Simulation summary

Within RPBE//rev-vdW-DF2, the reaction hfac* → CHC(CF3)O* + CF3CO* on Ir(100) (hfac: hexafluoroacetylacetonate) is found to have an E_a from the adsorbed reactant of 0.50 eV. Within rev-vdW-DF2, the reaction CH3CH(CH3)OH* → CH3C(CH3)OH* + H* on Mo(110) precovered with 10.7 CO per nm² (1.12 nm² cell) (remark: this method missed its lab check on clean surfaces' barriers; the barrier may be too high, as the path starts above the reactants' lowest state; the layer rearranges into a higher form than its reference, and a lower one may exist; the barrier may be too low, as DFT didn't follow the whole path) is found to have an E_a from the adsorbed reactant of 1.40 eV and a transition-state energy relative to the gas-phase reactant of 1.16 eV. Within RPBE//rev-vdW-DF2, EtCp(ads) → cyclo[C(CHCH3)CHCHCHCH](ads) + H(ads) on Rh(100) is found to have an E_a from the adsorbed reactant of 0.46 eV. Within r²SCAN+rVV10//rev-vdW-DF2, *HCHO → *HCO + *H on CO*-precovered Ru(0001), 9.8 CO* nm⁻² (lateral cell area: 1.02 nm²) (remark: the same calculation in rev-vdW-DF2 missed its lab check on clean surfaces' barriers) is found to have an E_a from the adsorbed reactant of 0.33 eV, an activation energy of the reverse reaction from the separately adsorbed products of 0.73 eV and a ΔE_a,app (covered − clean), with gas-phase reference states of 0.55 eV.